formula	system	theory	remark	quadrupole coupling C_Q of ¹⁷O [MHz]	field-gradient asymmetry η
low-density a-InGaZnO4 (ρ = 4.75 g/cm³)	O atom (bonded to 4 In at 2.12 to 2.38 Å), defect-free, quenched sample 2	r²SCAN	such values missed their lab check; a learned potential made the glass	2.52	0.44